r²SCAN predicts that cubic double perovskite strontium aluminum niobate (-0.5% (110) biaxial strain) has a ΔE vs. the undeformed cell of 0.726 meV/atom and an average in-plane stress (σxx + σyy)/2 (tensile > 0) of -1.987 GPa.

r²SCAN gives tetragonal ordered Sn1.5Ge0.5C (space group #119) an average volume per atom of 19.7 Å³ per atom.

r2SCAN+D3(BJ)-ATM gives monoclinic GaSn2 (space group #12) a formation energy of 0.21 eV atom⁻¹.

GGA-PBEsol predicts that tetragonal ordered Zn2AsI0.5Br0.5 (space group #82) (-0.8% (100) biaxial strain) (remark: without LO-TO splitting) has a highest-frequency Γ mode without LO–TO splitting of 295 cm⁻¹.

PET-OMat-S (machine-learned potential) gives orthorhombic Hf3TaC2N2 (space group #65) a Hill shear modulus of 171.3 GPa, a Hill-averaged Young's modulus of 422.5 GPa, a Poisson's ratio νH in the Hill approximation of 0.234, a longitudinal wave speed cL in a polycrystal of 6.036 km s⁻¹, a speed of sound (shear waves, polycrystal) of 3.559 km s⁻¹ and a Debye temperature ΘD from the average sound velocity of 515.8 K.

BEEF-vdW gives orthorhombic ordered W1.5Mo0.5Rh (space group #42) a computed band gap Eg of 0.00 eV.

HSE06+D3 gives ICl3 (space group P-1) (at 4 GPa) a largest I–ligand distance in the first coordination shell of 2.341 Å and a relative change in volume ΔV/V0 of -24.28 %.

r²SCAN predicts that trigonal Ge3P4 (space group #159) has a formation energy of 0.15 eV atom⁻¹.